DFT results

We ran PBEsol on r2SCAN geometries on Bi_i in amorphous Zr₄₁Si₁₁N₄₈ (relaxed from the largest voids, mean over sites) (remark: the same calculation in r2SCAN missed its lab check; a learned potential made the glass; single hops understate the barrier to diffusion) and found that its barrier of the easiest single hop is 1.37 eV and its solution energy at the easiest hop's saddle (against bulk Bi) is 2.48 eV. When Y_i in amorphous TiB₂ (relaxed from the largest voids, mean over sites) is calculated with RPBE on r2SCAN geometries (remark: the same calculation in r2SCAN missed its lab check; a learned potential made the glass; the glass settled further at some sites; single hops understate the barrier to diffusion), the barrier of the easiest single hop is 3.98 eV and the solution energy at the easiest hop's saddle (against bulk Y) is 2.69 eV. We ran RPBE on r2SCAN geometries on an extra Zr atom in amorphous Ti42Si8N50 (relaxed from the largest voids, mean over sites) (remark: the same calculation in r2SCAN missed its lab check; a learned potential made the glass; other atoms move most in some hops; single hops understate the barrier to diffusion) and found that its barrier of the easiest single hop is 1.71 eV and its solution energy at the easiest hop's saddle (against bulk Zr) is 0.41 eV. We ran PBEsol on r2SCAN geometries on Ti_i in amorphous Ni₅₅W₄₅ (relaxed from the largest voids, mean over sites) (remark: the same calculation in r2SCAN missed its lab check; a learned potential made the glass; single hops understate the barrier to diffusion) and found that its barrier of the easiest single hop is 2.64 eV. When an extra Sn atom in amorphous Zr41Si11N48 (relaxed from the largest voids, mean over sites) is calculated with PBEsol on r2SCAN geometries (remark: the same calculation in r2SCAN missed its lab check; a learned potential made the glass; other atoms move most in some hops; single hops understate the barrier to diffusion), the barrier of the easiest single hop is 1.21 eV and the solution energy at the easiest hop's saddle (against bulk Sn) is 2.17 eV. When Ti_i in amorphous W₆₄B₂₀N₁₆ (relaxed from the largest voids, mean over sites) is calculated with RPBE on r2SCAN geometries (remark: the same calculation in r2SCAN missed its lab check; a learned potential made the glass; the glass settled further at some sites; some hops don't start from their lowest state; single hops understate the barrier to diffusion), the barrier of the easiest single hop is 2.06 eV and the solution energy at the easiest hop's saddle (against bulk Ti) is 1.27 eV. When Be_i in amorphous Ta₅₀C₂₅N₂₅ (relaxed from the largest voids, mean over sites) is calculated with RPBE on r2SCAN geometries (remark: the same calculation in r2SCAN missed its lab check; a learned potential made the glass; the glass settled further at some sites; single hops understate the barrier to diffusion), the barrier of the easiest single hop is 1.19 eV. When Na_i in amorphous Ru₇₂B₂₈ (relaxed from the largest voids, mean over sites) is calculated with RPBE on r2SCAN geometries (remark: the same calculation in r2SCAN missed its lab check; a learned potential made the glass; other atoms move most in some hops; single hops understate the barrier to diffusion), the barrier of the easiest single hop is 1.62 eV. We ran r2SCAN on Re_i in amorphous W₃₆Si₁₄N₅₀ (relaxed from the largest voids, mean over sites) (remark: this method missed its lab check; a learned potential made the glass; the glass settled further at some sites; single hops understate the barrier to diffusion) and found that its barrier of the easiest single hop is 1.35 eV and its solution energy at the easiest hop's saddle (against bulk Re) is 2.65 eV. When an extra Ta atom in amorphous W64B20N16 (relaxed from the largest voids, mean over sites) is calculated with r2SCAN (remark: this method missed its lab check; a learned potential made the glass; other atoms move most in some hops; single hops understate the barrier to diffusion), the barrier of the easiest single hop is 2.32 eV and the solution energy at the easiest hop's saddle (against bulk Ta) is 2.69 eV. We ran r2SCAN on La_i in amorphous W₃₆Si₁₄N₅₀ (relaxed from the largest voids, mean over sites) (remark: this method missed its lab check; a learned potential made the glass; the glass settled further at some sites; single hops understate the barrier to diffusion) and found that its barrier of the easiest single hop is 2.76 eV and its solution energy at the easiest hop's saddle (against bulk La) is -0.04 eV. When an extra K atom in amorphous TiB2 (relaxed from the largest voids, mean over sites) is calculated with r2SCAN (remark: this method missed its lab check; a learned potential made the glass; single hops understate the barrier to diffusion), the barrier of the easiest single hop is 3.78 eV and the solution energy at the easiest hop's saddle (against bulk K) is 7.78 eV. We ran PBEsol on r2SCAN geometries on Ti_i in amorphous Ru₇₂B₂₈ (relaxed from the largest voids, mean over sites) (remark: the same calculation in r2SCAN missed its lab check; a learned potential made the glass; other atoms move most in some hops; single hops understate the barrier to diffusion) and found that its barrier of the easiest single hop is 1.79 eV. When an extra Pt atom in amorphous NbN (relaxed from the largest voids, mean over sites) is calculated with RPBE on r2SCAN geometries (remark: the same calculation in r2SCAN missed its lab check; a learned potential made the glass; other atoms move most in some hops; the glass settled further at some sites; some hops don't start from their lowest state; single hops understate the barrier to diffusion), the barrier of the easiest single hop is 1.57 eV and the solution energy at the easiest hop's saddle (against bulk Pt) is 2.35 eV.